First-principles data

Calculations on NbNi6Al (P4/mmm) with r2SCAN yield a magnetic moment of 0.0 μB/atom.

With r2SCAN+rVV10, we obtain for Si<sub>4</sub>C<sub>12</sub>ClF<sub>15</sub> (P1, No. 1) a magnetic moment of 0.0 μB/atom.

Calculations on RbCr2Cl6 (I-4) with r2SCAN+U yield a volume of 25 Å³/atom.

With G0W0 from r2SCAN, we obtain for HgAl<sub>2</sub>Te<sub>4</sub> (I-4, No. 82) (start: r²SCAN) a smallest vertical quasi-particle gap at the G₀W₀ level with an r²SCAN reference of 2.30 eV and a ΔE<sub>g</sub> (direct minus fundamental, G0W0 from r²SCAN) of 0.00 eV.